r2SCAN run on Fe5Pt3 [C2/m] finished: magnetic polarization J = 1.77 T, Fermi-level spin polarization = -69 %
r2SCAN run on FeMo5Ta6 [Immm] finished: mean atomic volume = 16 Å³/atom
r2SCAN run on CaCd2Pt [Pnma] finished: average atomic basin volume of calcium from Bader analysis = 14.6 Å3, average atomic basin volume of platinum from Bader analysis = 27.6 Å3, average atomic basin volume of cadmium from Bader analysis = 23.7 Å3
r2SCAN+U run on Ca3Co2O14Si4 [Cm] finished: second-order elastic constant C44 = 20.5 GPa, second-order elastic constant C55 = 18.5 GPa, second-order elastic constant C66 = 29.2 GPa, second-order elastic constant C15 = -6.6 GPa, second-order elastic constant C25 = -2.7 GPa, second-order elastic constant C35 = 7.6 GPa
r2SCAN run on BaO4S [P21/c] finished: number of 5p electrons per barium atom in filled states = 6.0, VBM-referenced center of mass of the occupied Ba 5p partial DOS = -10.02 eV, number of 3p electrons per sulfur atom in filled states = 1.2, VBM-referenced center of mass of the occupied S 3p partial DOS = -5.75 eV, number of 2p electrons per oxygen atom in filled states = 5.0, VBM-referenced center of mass of the occupied O 2p partial DOS = -2.52 eV
r2SCAN run on Au4Ca3Ga7 [C2/m] finished: worst-axis resistivity scaling figure of merit ρ0 × λ = 27.9 ×10⁻¹⁶ Ω m²
r2SCAN run on PtAg3Au4 [I4/mmm] finished: mean atomic volume = 17 Å³/atom
r2SCAN+rVV10 run on Ba6Sb3O2 [I4/mmm] finished: R(450 nm) = 26 %, R(550 nm) = 25 %, R(633 nm) = 22 %, R(650 nm) = 21 %